According to TM, Au$_2$CuAl$_3$ (P$\bar{3}$m1) has an electronic density of states near the Fermi level (within about 0.2 eV) of 0.256 states/eV per atom.